Computed values

crystal	space group	system	method	remark	result
Y2ZrO5	C2/m	-	r2SCAN meta-GGA	-	calculated band gap 4.21 eV
Ag2HgSnTe4	I-42m	-	Meep, on r2SCAN	-	wire-grid extinction ratio at 365 nm 24.3 dB; wire-grid transmittance at 365 nm 67 %
Ga8GeO14	Pmc2_1	-	r2SCAN with independent particles and HSE06's gap, where absorption reaches 1 per μm	0.49 eV above the gap	photon energy at which absorption reaches 1 per μm 3.88 eV
distrontium rhodate (Sr2RhO4)	I4_1/acd	(001) surface	r2SCAN meta-GGA	-	work function 2.89 eV
Ag2Ga9Mg3	Immm	(010) surface	r2SCAN meta-GGA	perhaps lowered by a distortion	surface energy 0.69 J/m2
CdCu2GeSTe3	Cm	-	Boltzmann equation in r2SCAN+rVV10	-	share of the lattice thermal conductivity that is tunnelling between modes at 300 K by the Boltzmann equation in r2SCAN 1.77 %; ratio of the lattice thermal conductivity in r2SCAN with dispersion forces at 300 K in the best direction to that in the worst 1.26; lattice thermal conductivity in r2SCAN with dispersion forces at 300 K in the worst direction 3.37 W/(m K); mean width of the phonons, as a share of their frequency, in r2SCAN with dispersion forces at 300 K 2.1 %; mean lattice thermal conductivity at 300 K by the Boltzmann equation in r2SCAN 3.87 W/(m K)
LiO6Si2V clinopyroxene	C2/c	-	r2SCAN+U	-	largest atomic moment 1.50 μB; magnetisation 0.00 T; lead of parallel spins over the best other order -16 meV per magnetic atom
orthorhombic calcium hafnium oxide	-	-	r2SCAN meta-GGA	-	electronic permittivity 4.09; lowest optical vibration at Γ 86 cm⁻¹; highest vibration at Γ, with the longitudinal shift 794 cm⁻¹; mean frequency of the polar vibrations 157 cm⁻¹; least principal static permittivity 24.5